Simulation summary

Crystal; Symmetry; Functional; Magnetic moment per atom [μ_B/atom]
aluminum vanadium oxide Al3VO6; R3; HSE06; 0.0
δ-aluminum oxyhydroxide; Pmn2_1; r2SCAN; 0.0
indium bismuth selenide In3BiSe; P2_1/m; r2SCAN+rVV10; 0.0
mercury vanadium oxide HgVO3; P-1; r2SCAN+rVV10; 0.0
calcite-type magnesium carbonate; -; HSE06; 0.0
PdBa6Ge14Si9O54; P3; r2SCAN; 0.0
La3ZnInS7; P63; r2SCAN+rVV10; 0.0
niobium nitride; P-62m; r2SCAN; 0.0
Ca3C3Se; P-6m2; B3LYP; 0.0
NaLiCdSnS4; P2/c; HSE06+D3; 0.0
antimony trioxide; P-3m1; r2SCAN+rVV10; 0.0
LiGeNbO5; Pnma; r2SCAN; 0.0